ZnPbTe2 in R-3m
functional: DFT-PBEsol
formation energy: -0.24 eV per atom

MoVCl6 in P-31m
functional: RPBE
remark: doubtful: it includes the strain energy of another functional's geometry
formation energy: -1.00 eV per atom